Calculated properties

| Crystal | Symmetry | System | Method | Remark | Result |
|---|---|---|---|---|---|
| AlP | F-43m | (111)[11-2] shear loading, all other σ<sub>ij</sub> = 0 | r2SCAN | - | strain normal to the shear plane at 1.4% shear strain 0.0 %; strain normal to the shear plane at 3.5% shear strain 0.0 %; strain normal to the shear plane at 7% shear strain 0.0 %; strain normal to the shear plane at 10.5% shear strain 0.0 %; strain normal to the shear plane at 14% shear strain -0.1 %; strain normal to the shear plane at 17.5% shear strain -0.2 % |
| single Cl atom inserted into amorphous Ru<sub>70</sub>Ta<sub>30</sub> | - | in one cell, at the highest saddle of the easiest endless path, with nearby atoms Ru 2.29, Ru 2.37, Ta 2.38, Ta 2.42, Ru 2.48, Ru 2.68, Ta 3.01 Å away, without zero-point energy | RPBE on rescaled r2SCAN geometries | not checked against measurements; for H in metallic glasses such barriers are mostly above the measured ones; a learned potential made the glass | activation energy Q<sub>p</sub> for permeation from gaseous Cl<sub>2</sub> on a per-atom basis 3.01 eV; E<sub>a</sub>,diff 2.07 eV |
| rutile GeO2 | P42/mnm | Fe on Ge's site, net spin 2 μB at charge 0 and 3 μB at charge -1, in a metastable form at charge -1 | r2SCAN | a lower electronic state was found; such values missed their lab check | relaxation energy in charge state 0, from the equilibrium geometry of charge state -1 0.94 eV; Huang–Rhys factor in charge state 0, starting from the geometry of charge state -1 13; effective phonon energy ħΩ in charge state 0, along the 0/-1 configuration coordinate 64 meV; relaxation energy in charge state -1, from the equilibrium geometry of charge state 0 1.00 eV; Huang–Rhys factor in charge state -1, starting from the geometry of charge state 0 14; effective phonon energy ħΩ in charge state -1, along the 0/-1 configuration coordinate 65 meV |
| a Si vacancy near the interface of SiO2 on Si(111) | - | 8.0 Å into the Si from interface 1, at a site bonded to 4 Si | HSE06 | one site in one model; shallow levels aren't counted | thermodynamically stable charge state with the Fermi level at the Si valence band maximum 0.00 e; equilibrium defect charge for the Fermi level at E<sub>C</sub> of Si -2 e |
| α-cristobalite SiO2(101) with 4.9 single silanols per nm² | - | band of the Mo-O stretch of O bonded to Mo (one mode per cell) at the reacting site before the step O-MoOCl3* + H2S → O-MoOCl2(SH)* + HCl (earlier: MoOCl4 binds at O-H and loses Cl as HCl), 1.6 nm² cell | PBEsol | not checked against measurements; rough, from few k-points | integrated IR absorption intensity per cell, summed over both in-plane polarisations 78 km/mol |
| polar orthorhombic (Pca21) ZrO2 with Ce on 12.5% of the cation sites | - | clamped to the polar phase's (001) plane at +2% biaxial strain, in its own lowest orientation, one quasi-random Zr28Ce4O64 cell | r2SCAN+rVV10 | not checked against measurements | shortest cell edge in the pseudocubic setting 5.051 angstrom; median of the three pseudocubic lattice parameters 5.215 angstrom; maximum pseudocubic lattice parameter 5.413 angstrom |
| (000-1) face of 4H-SiC with one H on each top C atom, after adsorbing 1.0 HCl units per nm² | - | simulation cell with a 0.98 nm² cross-section parallel to the surface | HSE06//r2SCAN+rVV10 | a rebuilt layer, which a real surface needn't reach; on the hexagonally stacked one of this polytype's two terraces; r2SCAN+rVV10 missed its lab check on level shifts | modification-induced vacuum level shift, measured against the potential deep inside the slab 0.75 eV |
| fluorinated monoclinic ZrO2(-111), with 18.0 F per nm² | - | reaction Zr* + 4 F* + Zn(C2H5)2(g) → Zr vacancy + ZrF3(C2H5)(g) + ZnF(C2H5)(g) at a top Zr atom (originally bonded to 6 F; already out on the surface, 6.4 Å from its lattice site), in a rebuilt form of the surface, 1.33 nm² cell | ωB97M-V//r2SCAN+rVV10 | r2SCAN+rVV10 missed its lab check on which materials etch; the surface has many rebuilt forms, and lower ones may exist; the surface is metastable, as it has a lower form | overall reaction energy, normalised to the number of atoms removed 3.68 eV |
| Ru | P6<sub>3</sub>/mmc | ordered Pt-for-Ru substitution (1 per 16 Ru sites), cell formula Ru<sub>15</sub>Pt, SG P-6m2, charge 0, tensile axis [0001], other σ<sub>ij</sub> = 0 | r2SCAN | - | lateral strain normal to both the tensile axis and [2-1-10] at 12.5% elongation -2.3 %; lateral strain normal to both the tensile axis and [2-1-10] at 15% elongation -2.7 % |
| amorphous SiOCN containing 11 atomic percent hydrogen (modeled as Si<sub>40</sub>O<sub>40</sub>N<sub>18</sub>C<sub>10</sub>H<sub>14</sub>) | - | reaction Si-C + HBr → Si-Br + H-C of one molecule with one Si-C bond, Si–C scission at a site chosen as representative, 1.86 Å bond, target Si bound to 2 O, 1 N and 1 C, leaving-group C to 2 H and 2 Si at 109°, 110° and 112° to the cleaved bond | rev-vdW-DF2 on r2SCAN+rVV10 geometries | barely checked against measurements; the glass is a bond-switching model; probably about 0.2 eV too low, to judge by coupled cluster on molecules; the highest of 2 saddles; a higher saddle may lie on the way | barrier height ΔE‡ relative to the infinitely separated molecule and glass 1.53 eV; activation energy relative to the molecule's lowest-energy state next to the bond 2.13 eV |
| bare, unpassivated (101) surface of the anatase polymorph of TiO<sub>2</sub> | - | C atom (bonded to 3 H and Al; C-Al 1.97 Å) of intact adsorbed AlMe2Cl, adsorbate coverage of 0.86 per nm² | PBEsol ΔSCF on r2SCAN+rVV10 geometries | its lab check passed, but had no case like this | E<sub>B</sub>(C 1s) (adsorbate-free surface E<sub>vac</sub> = 0, calibrated to one experimental line) 288.37 eV |
| Ge(110), with one H on each top Ge atom | - | etch step (*Ge)(*GeH)2Ge• + Cl2(g) → (*Ge)(*GeH)2GeCl + Cl(g) (the dangling bond taking Cl from Cl2), 1.36 nm² cell | rev-vdW-DF2//r2SCAN+rVV10 | not checked against measurements; other bonds change too | energy required to desorb the volatile reaction product 1.69 eV |
| ScAl<sub>3</sub> | Pm-3m | Cu3Au-type (L1_2) structure, isotropic hydrostatic tension | r2SCAN | - | stress under hydrostatic tension at 0.8% mean linear strain 2.15 GPa; stress under hydrostatic tension at 2% mean linear strain 4.97 GPa; stress under hydrostatic tension at 4% mean linear strain 8.73 GPa; stress under hydrostatic tension at 6% mean linear strain 11.5 GPa; stress under hydrostatic tension at 8% mean linear strain 13.4 GPa; stress under hydrostatic tension at 10% mean linear strain 14.6 GPa |
| CN–H bond-breaking step CNH* → CN* + H* on Al-terminated D023-ZrAl<sub>3</sub>(110) | - | - | harmonic transition-state theory on RPBE//rev-vdW-DF2 | - | log10 of the forward rate constant in s⁻¹ at 200 °C 6.2; log10 of the forward rate constant in s⁻¹ at 300 °C 7.5; log10 of the forward rate constant in s⁻¹ at 400 °C 8.4; log10 of the backward rate constant in site⁻¹ s⁻¹ at 300 °C and unit coverages -0.3 |
| β-PbF2(111) | - | reaction Pb(PMe3)2* + 2 F* → Pb vacancy + PbF2(PMe3)2(g) at a top Pb atom (originally bonded to 7 F), 1.35 nm² cell | ωB97M-V//r2SCAN+rVV10 | not checked against measurements; a state may be metastable; crowded by its periodic images; the vacancy's form may be peculiar to r2SCAN+rVV10 | desorption energy of the etching product 1.20 eV |
| beta-Si<sub>3</sub>N<sub>4</sub> | P6<sub>3</sub>/m | (Mg<sub>Si</sub> + P<sub>Si</sub>) complex, charge +1, spin 1, about C1 symmetry, nucleus: Mg with 4 N at 1.91 to 1.98 Å, part of the defect, 1.98 Å from the atom with the most spin | DD-PBE0 on HSE06 geometries | - | e²qQ/h for ²⁵Mg 4.96 MHz; ∫(ρ↑ − ρ↓) dV over the atom's Voronoi cell -0.002 electrons |